First-principles data

1. cubic SrTiO$_{3}$: DFT-PBEsol theoretical band gap 1.85 eV [measured: band gap = 3.2 eV (cubic perovskite)]